Calculated properties

InAlAs2 (#160), In-on-Al antisite (In_Al), growth conditions most conducive to defect formation by r2SCAN+rVV10 with HSE06 band edges (remark: Its formation energy is below zero at every Fermi level, so either the crystal takes up this defect in bulk, or a competing phase that would limit it isn't listed) -> defect formation enthalpy with the Fermi energy at midgap -0.12 eV
CaZn3O4 (Cm), N on O's site, site 2a at 0.31 0 0.29 by r2SCAN with HSE06 band edges (remark: further charges may be stable) -> number of unpaired electrons (q = +3) 2, number of unpaired electrons (q = 0) 1, number of unpaired electrons (q = -1) 0.00